DFT results

monoclinic ordered GaAs0.25Sb0.75 (Cm), neutral Sb interstitial (Sb_i), relative to the pure elements, supercell of 32 atoms | r2SCAN+D3(BJ) (remark: doubtful: it includes the strain energy of another functional's geometry) | defect formation energy 3.43 eV
Cu2GeSe3 (P31m), neutral Se vacancy (next to 2 Cu and 2 Ge), 36-atom cell, from the pure elements | r²SCAN | defect formation energy 0.50 eV
triclinic Sn3Ge3Se5Te (P1), neutral antisite Te on the Sn sublattice (TeSn) (next to 5 Se and 1 Te), relative to the pure elements, supercell of 36 atoms | PBEsol (remark: doubtful) | defect formation energy 1.41 eV
cubic AlCuGe (F-43m), neutral antisite Cu on the Ge sublattice (CuGe), relative to the pure elements, supercell of 24 atoms | HSE06 (remark: doubtful: it includes the strain energy of another functional's geometry) | defect formation energy 0.10 eV
orthorhombic Hg3SSeTe (Imm2), neutral vacant Hg site (VHg) (next to 2 S and 2 Se), relative to the pure elements, supercell of 30 atoms | mBEEF (remark: doubtful: it includes the strain energy of another functional's geometry) | defect formation energy 2.06 eV
orthorhombic Cr3WNb4N4 (Amm2), neutral vacant Nb site (VNb) (site 2 of 3), relative to the pure elements, supercell of 24 atoms | PBEsol | defect formation energy 3.32 eV
hexagonal ordered WSe0.5Te1.5 (P-6m2), neutral antisite Se on the W sublattice (SeW) (site 3 of 3), relative to the pure elements, supercell of 48 atoms | TM (remark: doubtful: it includes the strain energy of another functional's geometry) | defect formation energy 2.35 eV
tetragonal RhCs2F4Cl2 (I4/mmm), neutral vacant Cl site (VCl), relative to the pure elements, supercell of 36 atoms | PET-OMat-S+D3(BJ) (machine-learned potential) | defect formation energy 1.66 eV